Crystal & Space group & System & Functional & Remark & Result \\
\hline
monoclinic InGa$_5$N$_5$As & Cm & neutral interstitial Cu atom (Cu$_\text{i}$), relative to the pure elements, supercell of 36 atoms & PET-OMat-S (machine-learned potential) & - & defect formation energy 2.1 eV \\
Al5P2Sb3 & I-4m2 & neutral Al vacancy (site 2 of 3), 50-atom cell & mBJ & - & computed max. energy gap near E$_F$ 0.708 eV; computed E$_{LUMO}$ − E$_{HOMO}$ 0.000 eV \\
tetragonal YNi$_4$As$_2$ & P4$_2$/mnm & (0 0 1) surface, 5.6 Å thick film & PBEsol & - & N(E) within ~0.2 eV of E$_F$ 0.938 states/eV per atom \\
hexagonal MgNi$_6$P$_4$ & P$\bar{6}$m2 & - & HSE06 & - & N(E) within ~0.4 eV of E$_F$ 0.319 states/eV per atom \\
orthorhombic V$_2$TiO$_5$ & Cmcm & (0 0 1) surface, 4.9 Å thick film & HISS & - & computed energy gap 3.3 eV \\
rhombohedral Hg$_2$Zn$_3$Se$_3$Te$_2$ & R3m & - & AM05 & doubtful: it includes the strain energy of another functional's geometry & formation enthalpy -0.3 eV/atom \\
triclinic V$_3$W$_3$Mo & P$\bar{1}$ & - & LDA & - & N(E) within ~0.4 eV of E$_F$ 0.750 states/eV per atom \\
tetragonal LaYNb$_2$O$_8$ & I$\bar{4}$ & - & optB88-vdW & - & formation enthalpy -3.6 eV/atom \\
triclinic ordered Sn$_{0.2}$Ge$_{0.4}$Si$_{0.4}$ & P1 & - & LDA & doubtful: it includes the strain energy of another functional's geometry & E$_{mix}$ (ref. Ge$_3$Si$_2$ and Sn$_3$Si$_2$, both Imm2) 17.15 meV/atom \\
monoclinic ordered Si$_{0.5}$Ge$_{0.5}$ & C2/m & (0 0 1) surface, 20.1 Å thick hydrogen-passivated film & optB88-vdW & doubtful: the cell's symmetry or starting geometry may have kept it from a lower structure & ionization potential (IP) 4.8 eV \\
cubic Ni$_3$Ga$_7$ & Im$\bar{3}$m & - & PBEsol & - & N(E) within ~0.4 eV of E$_F$ 0.260 states/eV per atom \\
monoclinic ScInTe$_3$ & Cc & Mn atom occupying a Sc lattice site (MnSc), 1/6 substitution & HSE06 & doubtful: it includes the strain energy of another functional's geometry & substitutional energy 2.9 eV \\
cubic Fe$_3$CoSn$_4$ & Im$\bar{3}$m & - & SevenNet-0 (machine-learned potential) & not the ground state & formation enthalpy 0.2 eV/atom \\
tetragonal WMoGeSi$_3$ & P4/mmm & neutral Ge-on-Mo antisite defect (GeMo), relative to the pure elements, supercell of 48 atoms & PET-OMat-S (machine-learned potential) & - & defect formation energy 4.8 eV \\
tetragonal BeP$_2$ & P4$_1$2$_1$2 & (0 0 1) surface, 4.2 Å thick film & MGGAC & - & ionization potential (IP) 5.9 eV \\
D019 WIr3 & P63/mmc & Rh substituting for W, 1 in 6 & HSE06 & - & N(E) within ~0.4 eV of E$_F$ 0.513 states/eV per atom \\
Hf$_2$Ti$_2$VSe$_{10}$ & - & As atom occupying a Se lattice site (As$_\text{Se}$) (next to 1 Hf and 2 Ti) in a sheet, 5% As-doped & LDA & - & N(E) within ~0.4 eV of E$_F$ 0.400 states/eV per atom \\
monoclinic Ge$_2$Si & P2$_1$ & neutral interstitial Li atom (Li$_\text{i}$), 24-atom cell, Si-rich growth conditions & mBEEF & doubtful: it includes the strain energy of another functional's geometry & defect formation energy 0.5 eV \\
monoclinic Ag$_4$AlGa$_3$Te$_8$ & Cm & - & PET-OMat-S (machine-learned potential) & - & shear modulus (VRH average) 12.94 GPa; E$_{Hill}$ 34.79 GPa; max. Γ phonon freq. (computed cell) 320.4 cm-1; E$_{mix}$ (ref. AgAlTe$_2$ and AgGaTe$_2$, both Pmn21) -0.519 meV/atom; Hill-averaged Poisson ratio 0.344; polycrystalline P-wave velocity 3.153 km/s \\
tetragonal MgAl$_2$Se$_4$ & I$\bar{4}$2m & - & r2SCAN & - & m$_e$* 0.22 m_e \\
tetragonal InAl$_8$ & I4/mmm & (1 0 0) surface, 4.4 Å thick film & r2SCAN & doubtful: it includes the strain energy of another functional's geometry & γ$_{surf}$ 1.0 J m⁻² \\
rhombohedral Co$_5$Cu$_2$ & R$\bar{3}$m & - & MEAM (force field) & without LO-TO splitting & highest-frequency Γ mode without LO–TO splitting 262 cm-1 \\
rhombohedral InFe$_3$Ir$_4$O$_{14}$ & R$\bar{3}$m & - & HSE06 & not the ground state; doubtful & magnetic moment 0.5 μB per atom \\
monoclinic ordered Al$_{0.5}$Ga$_{3.5}$C$_3$ & Pm & - & r2SCAN & - & avg. distance from Al to its 4 NNs 2.038 Å; avg. distance from Ga to its 4 NNs 2.116 Å \\
hexagonal Mg$_3$Ru$_2$PtSn$_3$ & P$\bar{6}$2m & - & BEEF-vdW & - & computed energy gap 0.0 eV \\
tetragonal TiNbSb & P4/nmm & (0 0 1) surface, 17.6 Å thick film & LDA & doubtful: it includes the strain energy of another functional's geometry & γ$_{surf}$ 3.1 J m⁻² \\
monoclinic HfZrSe$_3$Te & C2/m & 2D sheet, 2 ML & LDA & - & vacuum work function 5.4 eV \\
Mg2GeSiN4 & Pmn21 & In substituting for Si, 1 in 4 & PBEsol & - & total spin magnetic moment of the cell 1 μB; highest spin magnetic moment among all atomic sites 0.154 μB \\
monoclinic Sc$_6$O$_5$ & C2/m & (0 1 0) surface, 4.7 Å thick film & HSE06 & - & vacuum work function 2.9 eV \\
orthorhombic CuRhSnSe$_4$ & Imma & Ti atom occupying a Rh lattice site (TiRh), 1/4 substitution & TPSSh & - & computed E$_{LUMO}$ − E$_{HOMO}$ 0.000 eV \\
chalcopyrite ZnSnAs2 & I-42d & V substituting for Sn, 1 in 8 & HSE06 & - & computed E$_{LUMO}$ − E$_{HOMO}$ 0.535 eV; total spin magnetic moment of the cell 1 μB; highest spin magnetic moment among all atomic sites 1.391 μB \\
trigonal IrCo$_4$Ni$_3$ & P3m1 & (11$\bar{2}$0) surface, 5.1 Å thick film & PBEsol & - & N(E) within ~0.2 eV of E$_F$ 1.497 states/eV per atom; spin polarization near the Fermi level -57.27 %; highest spin magnetic moment among all atomic sites 1.919 μB \\